First-principles data

crystal & case & theory & remark & log10 of the rate constant of crossing the barrier in s⁻¹ (from the adsorbed state, 100 °C) & log10 of the rate constant of crossing the barrier in s⁻¹ (from the adsorbed state, 200 °C) & log10 of the rate constant of crossing the barrier in s⁻¹ (from the adsorbed state, 300 °C) & log10 of the rate constant of crossing the barrier in s⁻¹ (from the adsorbed state, 400 °C) \\
\hline
Si(111):H (one H per top-layer Si) & reaction Si-H* + AlMe2(OiPr) → Si-AlMe(OiPr)* + CH4 (ligand exchange on a hydrogen-ended surface), 1.15 nm² supercell & transition-state theory on HSE06-D3(BJ)//r2SCAN+rVV10 & not checked against measurements & -4.2 & -0.9 & 1.3 & 2.8 \\